{"compound": "AlSc3C", "space_group": "Cmmm, #65", "method": "r2SCAN meta-GGA", "crystal density [g/cm³]": 3.147, "average nearest-neighbor distance [Å]": 2.385, "unit-cell edge length a [Å]": 6.377, "b-axis length [Å]": 12.71, "c-axis length [Å]": 4.526, "mean distance between the carbon site and the 6 closest atoms [Å]": 2.247}
{"compound": "RbAlO2 (rubidium aluminate)", "space_group": "I-42d, #122", "method": "HSEsol", "calculated band-gap energy [eV]": 5.66}